First-principles data

When a Zn atom (bonded to 4 O; 3.45 Å from the defect) at an O vacancy (charge 0; the missing O was bonded to 1 In and 3 Zn; nearest metals Zn at 1.6 Å, In at 1.6 Å, Zn at 2.2 Å, Zn at 2.8 Å and In at 3.3 Å) in amorphous In-Zn oxide (In:Zn = 1:2) is calculated with r²SCAN (remark: not checked against measurements; a learned potential made the glass; it may ionize in a larger cell; with the core hole its sign may differ), the Zn 1s BE shift (initial state only) vs. mean Zn BE of the defect-free film is 0.02 eV and the initial-state contribution to the Zn 1s binding energy shift, referenced to the same atom with no defect present is -0.13 eV.